Computed values

Within HISS, MgNi [No. 123] is found to have a minimum optical phonon frequency ω_min at the Γ point (imaginary modes negative) of 270.7 cm⁻¹. Within HSE06 hybrid DFT, Sc2InGaN4 [No. 65] is found to have a theoretical band gap of 1.54 eV.